Computed values

We ran RPBE on the jump of one host Pt atom into a neighboring Pt vacancy in PtAl2 (space group Fm-3m) (4.18 Å jump with fractional vector 0, 0.5, 0.5) (remark: not checked against measurements; the jump passes through an intermediate minimum) and found that its energy barrier is 2.63 eV.
We ran r2SCAN meta-GGA on the impurity-diffusion jump of one nickel atom into a neighboring silver vacancy in cubic silver (space group Fm$\bar{3}$m) (hop length 2.9 Å, hop vector (0, 0.5, 0.5) in units of the lattice vectors a, b, c) (remark: not checked against measurements; not relaxed in its magnetic state) and found that its energy barrier is 0.67 eV.
We ran DFT (PBEsol) on the impurity-diffusion jump of one iridium atom into a neighboring rhodium vacancy in cubic rhodium metal (space group Fm$\bar{3}$m) (hop length 2.69 Å, hop vector (0, 0.5, 0.5) in units of the lattice vectors a, b, c) (remark: not checked against measurements) and found that its energy barrier is 2.40 eV.
We ran RPBE on the jump of one host Si atom into a neighboring Si vacancy in MoSi2 (space group I4/mmm) (2.63 Å jump with fractional vector -0.5, -0.5, -0.17) (remark: not checked against measurements) and found that its energy barrier is 0.52 eV.